DFT results

La on Zr's site in a stack of monoclinic ZrO2(010) between TiN(001) electrodes with 5.5 more O per nm², 8.5 Å from the electrode's outer plane at interface 1, in the monoclinic ZrO2, at a site bonded to 7 O, 9.2×10¹³ per cm²; DFT (r2SCAN) (remark: one site in one model); charge state at the electrode's Fermi level: -1 e; number of Bader electrons that the electrode gains from the defect: -0.33; Bader charge of the La atom: 2.14 e; length of the La atom's shortest bond, to O: 2.25 Å
interstitial hydrogen in a monoclinic HfO2(010) stack between TiN(001) electrodes, monoclinic HfO2 side of interface 2, 10.4 Å from the outer electrode plane, sheet density 9.4×10¹³ cm⁻²; LAK (remark: one site in one model); charge state at the electrode's Fermi level: -1 e; number of Bader electrons that the electrode gains from the defect: -0.47; Bader charge of the H atom: -0.56 e
interstitial O in a stack of amorphous Al2O3 between Mo(110) electrodes, 8.8 Å from the electrode's outer plane at interface 1, in the amorphous Al2O3, 8.9×10¹³ per cm²; LAK (remark: one site in one model; includes another atom's leaving its site); charge state at the electrode's Fermi level: -2 e